Calculated properties

Compound	Space group	Case	Functional	Remark	Result
Fe$_{2}$ZrGe	Fm$\bar{3}$m, No. 225	-	DFT-r2SCAN	-	crystal density 8.606 g/cm^3; mean nearest-neighbour distance 2.585 Å; lattice parameter along the a axis 5.969 Å; mean Zr-site bond distance (CN = 8) 2.585 Å
Sb$_{2}$Ga$_{2}$NAs$_{3}$	P3m1, No. 156	-	DFT-r2SCAN	-	crystal density 5.114 g/cm^3; mean nearest-neighbour distance 2.424 Å; lattice parameter along the a axis 3.666 Å; lattice parameter c 17.34 Å; mean radius of the first coordination shell around the antimony site 2.835 Å
SnH8	I-4m2	at 1 GPa	HSE06+D3	-	crystal density 2.022 g/cm^3; mean nearest-neighbour distance 1.277 Å; mean Sn-site bond distance (CN = 4) 1.702 Å
RhAuCs$_{2}$Cl$_{6}$	Fm$\bar{3}$m, No. 225	-	DFT-r2SCAN	-	crystal density 4.944 g/cm^3; mean nearest-neighbour distance 2.666 Å; lattice parameter along the a axis 10.15 Å; mean Au-site bond distance (CN = 6) 2.675 Å
WHfO$_{4}$	I4$_{1}$md, No. 109	-	DFT-r2SCAN	doubtful	crystal density 9.957 g/cm^3; mean nearest-neighbour distance 1.991 Å; mean Hf-site bond distance (CN = 6) 2.107 Å
MoVN$_{2}$	P$\bar{6}$m2, No. 187	-	DFT-r2SCAN	-	crystal density 7.803 g/cm^3; mean nearest-neighbour distance 2.103 Å; lattice parameter along the a axis 2.808 Å; lattice parameter c 5.450 Å; mean V-site bond distance (CN = 6) 2.087 Å
SnCoPt	C2/m, No. 12	-	DFT-PBEsol	-	crystal density 13.65 g/cm^3; mean nearest-neighbour distance 2.650 Å; lattice parameter along the a axis 8.972 Å; b 3.805 Å; lattice parameter c 5.489 Å; conventional unit cell angle β 104.6 degrees
SnVS$_{2}$Se$_{2}$	P$\bar{3}$m1, No. 164	-	rev-vdW-DF2	-	crystal density 5.005 g/cm^3; mean nearest-neighbour distance 2.547 Å; lattice parameter along the a axis 3.559 Å; lattice parameter c 11.85 Å; mean V-site bond distance (CN = 6) 2.532 Å